First-principles data

bare Ru(0001) versus β-Si3N4(0001) with 6.0 OH and 6.0 NH per nm², initial uptake of tricarbonyl(trimethylenemethane)ruthenium after the inhibitor acetylacetone (enol) (100 Pa; a layer with a one-molecule gap in each cell wherever it stays), precursor at 10 Pa by transition-state theory on r2SCAN+rVV10 (no better than guessing on published processes) (remark: this method missed its lab check on sticking probabilities; first steps on ideal surfaces, not a film's selectivity; the limits are for a further step that takes 1 s or no time; the slab has a lower form; this approach missed its lab check on selectivity; uptake on Ru(0001) is rough; uptake on hydroxylated Si3N4 may be too low) → lower limit of log10 of the uptake rate on Ru(0001) over that on hydroxylated Si$_{3}$N$_{4}$ at 350 °C 11.4, upper limit of log10 of the uptake rate on Ru(0001) over that on hydroxylated Si$_{3}$N$_{4}$ at 350 °C 13.8